DFT results

Ag at the (21-31) twin boundary in hcp Ru, one impurity atom per 0.93 nm² by RPBE (remark: the same calculation in r2SCAN missed its lab check) → segregation energy from a substitutional site in bulk Ru (negative if bound) (most stable site) -0.91 eV
Pd at the coincidence interface of Ru(0001) with bcc Ta(110), one solute atom per 0.76 nm², matched at 6:5 surface cells, rotated by 19.5°, Ta strained by 0.2% and -1.8% by DFT (r2SCAN) (remark: not checked against measurements; an idealized interface, with no sites tried inside the Ta) → segregation energy from a substitutional site in bulk Ru (negative if bound) (most stable site) -0.50 eV
interfacial Nb in the Ru(0001)/β-Si3N4(0001) coincidence-lattice supercell, substitutional at the Ru site under greatest compression, 1.58 nm² per solute, 25:3 supercell matching, rotation 30°, in-plane strain in Si3N4 of 2.6% and 2.6% by DFT (r2SCAN) (remark: not checked against measurements; an idealized interface, with no sites tried inside the Si3N4) → segregation energy from a substitutional site in bulk Ru (negative if bound) -0.60 eV